{"formula": "baddeleyite-type HfO₂", "case": "vacancy-hydrogen pair (Va_O–Hᵢ), net charge +1, at the O lattice position having 3 Hf atoms 2.04 to 2.14 Å away", "xc": "DFT-r2SCAN", "remark": "such values missed their lab check; the H fills the vacancy", "O 1s binding energy shift relative to defect-free bulk in the initial-state approximation (single atom 3.6 Å from the defect centre) [eV]": 0.23, "O 1s binding energy shift relative to defect-free bulk in the initial-state approximation (single atom 4.0 Å from the defect centre) [eV]": 0.36, "O 1s binding energy shift relative to defect-free bulk in the initial-state approximation (single atom 4.2 Å from the defect centre) [eV]": 0.39}